Calculated properties

- amorphous HfO2 with 6.7 OH/nm², reaction O-H* + Mo(NtBu)2(NMe2)2 → O-Mo(NtBu)2(NMe2)* + HNMe2 (Mo(NtBu)2(NMe2)2 = bis(tert-butylimido)bis(dimethylamido)molybdenum), supercell area of 2.39 nm²: ωB97M-V//r2SCAN+rVV10 (remark: not checked against measurements; one patch of a glass that a learned potential made) energy of the adsorbed products relative to the separated reactants -2.49 eV, reaction energy from the separated reactants to the separated products -1.40 eV, E_des of the gaseous product 1.09 eV